orthorhombic CsRbGeBrCl<sub>3</sub> [Imm2, orthorhombic] was studied in hybrid DFT (HSE06), where its mean distance from Cl to its nearest neighbour equals 2.680 Å.
monoclinic CaMnBr<sub>4</sub>Cl<sub>2</sub> [C2, monoclinic] was studied in r²SCAN+rVV10, where its mean distance from Cl to its nearest neighbour equals 2.273 Å and its mean distance from Br to its nearest neighbour equals 2.466 Å.
Within r²SCAN+D3(BJ), monoclinic AgAuBr<sub>3</sub>Cl [Cc, monoclinic] is found to have a mean distance from Cl to its nearest neighbour of 2.333 Å and a mean distance from Br to its nearest neighbour of 2.451 Å.
AgTlSnClF5 [P1] was studied in DFT (r2SCAN), where its mean distance from Cl to its nearest neighbour equals 2.442 Å.